First-principles data

* cubic gold (Fm-3m), Fe_Au center: PBEsol local magnetic moment of the Fe defect atom, positive when parallel to the cell's total moment 3.08 μB
* tetragonal molybdenum disilicide (I4/mmm), Fe_Si center: PBEsol local magnetic moment of the Fe defect atom, positive when parallel to the cell's total moment 2.83 μB
* cubic scandium trialuminide (Pm-3m), Fe_Sc center: RPBE local magnetic moment of the Fe defect atom, positive when parallel to the cell's total moment 2.41 μB
* cubic elemental silver (Fm-3m), Fe_Ag center: PBEsol local magnetic moment of the Fe defect atom, positive when parallel to the cell's total moment 3.01 μB